First-principles data

When Li2CuO2 (C2/m) is calculated with HSE06 (remark: doubtful), the calculated widest gap near the Fermi level is 2.937 eV.
When GeSi5 (Cc) is calculated with HSE06, the calculated widest gap near the Fermi level is 1.159 eV and the calculated gap between filled and empty levels is 1.159 eV.
We ran PBEsol on CuAlSTe (Cc) and found that its calculated widest gap near the Fermi level is 1.310 eV and its calculated gap between filled and empty levels is 1.310 eV.
When a neutral vacant sulfur site (4-fold site) in MgTa2S4 (Imm2) (35-atom host supercell) is calculated with HSE06, the calculated widest gap near the Fermi level is 0.638 eV and the calculated gap between filled and empty levels is 0.638 eV.